GGA-PBEsol gives BAl3Sb4 [Pmm2] (at 4.5 GPa) an average DOS within approximately ±0.2 eV of the Fermi level of 0.363 states/eV per atom.
r²SCAN gives PtPdSi₂ [#31] (uniaxial [100] strain of -4.5%, laterally clamped) an average DOS within approximately ±0.2 eV of the Fermi level of 0.258 states/eV per atom and an applied uniaxial stress (σ > 0 for tension) of -11.05 GPa.
r²SCAN gives Hf₂Rh [#140] (+2% equibiaxial strain in (100)) an average DOS within approximately ±0.2 eV of the Fermi level of 0.976 states/eV per atom, a strain energy Es of 4.565 meV/atom and a ⟨σ∥⟩ (tension positive) of 2.326 GPa.
GGA-PBEsol gives TaWVP3 [Cm] an average DOS within approximately ±0.2 eV of the Fermi level of 0.420 states/eV per atom.
LDA predicts that NbWTe₄ [#187] has an average DOS within approximately ±0.2 eV of the Fermi level of 0.562 states/eV per atom.
LDA predicts that a sheet of NbSe2 has an average DOS within approximately ±0.2 eV of the Fermi level of 0.877 states/eV per atom.
GGA-PBEsol predicts that TaNbSiGe [Pmm2] (at 3 GPa) has an average DOS within approximately ±0.2 eV of the Fermi level of 0.367 states/eV per atom.
r²SCAN gives ZrTiNbN₃ [#44] (under uniaxial strain of -0.75% in the [100] direction) an average DOS within approximately ±0.2 eV of the Fermi level of 0.389 states/eV per atom.
RPBE predicts that Cs₂AuMnCl₆ [#164] has an average DOS within approximately ±0.2 eV of the Fermi level of 0.508 states/eV per atom, a degree of spin polarisation around EF of 90.00 % and a largest atomic spin magnetic moment of 4.166 μB.
r²SCAN gives Au₃In₂Sn [#12] an average DOS within approximately ±0.2 eV of the Fermi level of 0.270 states/eV per atom.
GGA-PBEsol gives RhNiAl₂ [#123] (at a pressure of 3 GPa) an average DOS within approximately ±0.2 eV of the Fermi level of 0.418 states/eV per atom and an average vF of 4.777 10⁵ m/s.
LDA (VWN) predicts that Co₂HfSi₂ [#139] (at a pressure of 4 GPa) has an average DOS within approximately ±0.2 eV of the Fermi level of 0.516 states/eV per atom.
LDA+SOC predicts that a 2D sheet of Mo₂ReS₃Se₃ (biaxial in-plane strain ε = +0.75%) (remark: doubtful: the average over energy may be far from the value at the Fermi level itself, and can even change the other way) has an average DOS within approximately ±0.2 eV of the Fermi level of 0.491 states/eV per atom.
GGA-PBEsol predicts that KLaRu₂O₆ [#121] ((001) biaxial strain, ε∥ = +1.5%, ε⊥ = 0) has an average DOS within approximately ±0.2 eV of the Fermi level of 0.684 states/eV per atom, a degree of spin polarisation around EF of -16.53 % and a largest atomic spin magnetic moment of 0.983 μB.
GGA-PBEsol gives Ta2WPtSi4 [Pm] (+1.5% uniaxial strain along [010]) an average DOS within approximately ±0.2 eV of the Fermi level of 0.591 states/eV per atom.
r²SCAN gives Ta₂W₂Mo [#42] (under uniaxial strain of -2.4% in the [001] direction) an average DOS within approximately ±0.2 eV of the Fermi level of 0.535 states/eV per atom.
GGA-PBE gives SrTaNb2C6 [Cm] (-3.6% biaxial strain in the (010) plane, other dimensions held) an average DOS within approximately ±0.2 eV of the Fermi level of 0.378 states/eV per atom, a strain energy Es of 37.61 meV/atom and a ⟨σ∥⟩ (tension positive) of -14.51 GPa.
PBE+D3(BJ) gives TaMoS₄ [#187] ((0001) biaxial strain, ε∥ = +1%, ε⊥ = 0) an average DOS within approximately ±0.2 eV of the Fermi level of 0.392 states/eV per atom, a strain energy Es of 2.983 meV/atom and a ⟨σ∥⟩ (tension positive) of 2.638 GPa.
GGA-PBE gives MoNb [P4/mmm] (on the lattice of MoNi) (remark: doubtful) an average DOS within approximately ±0.2 eV of the Fermi level of 1.298 states/eV per atom.
GGA-PBE predicts that NiAuSn₈ [#21] (+2% equibiaxial strain in (001)) has an average DOS within approximately ±0.2 eV of the Fermi level of 0.485 states/eV per atom and a ⟨σ∥⟩ (tension positive) of 1.661 GPa.
MS2 predicts that TaW₄N₅ [#187] (constrained to the TaNb₄N₅ lattice) has an average DOS within approximately ±0.2 eV of the Fermi level of 0.464 states/eV per atom.
vdW-DF-C09 predicts that CoAgSi₂ [#31] (at a pressure of 1.5 GPa) has an average DOS within approximately ±0.2 eV of the Fermi level of 0.413 states/eV per atom.
r²SCAN gives Hf2AlB2 [Cmmm] an average DOS within approximately ±0.2 eV of the Fermi level of 0.271 states/eV per atom.
GGA-PBE gives C40 HfSn₂ (+2.4% equibiaxial strain in (0001)) an average DOS within approximately ±0.2 eV of the Fermi level of 0.458 states/eV per atom and a ⟨σ∥⟩ (tension positive) of 4.398 GPa.